Computed values

crystal, case, theory, remark, ¹⁷O quadrupole coupling constant (C_Q) [MHz], asymmetry η_Q of the quadrupole coupling tensor
amorphous InGaZnO4 generated with a cooling rate of 3 K/ps, "O atom (bonded to 2 In and 2 Zn at 1.85 to 2.41 Å), non-defective cell, melt-quench realization 5", r2SCAN, such values missed their lab check; a learned potential made the glass, 2.52, 0.56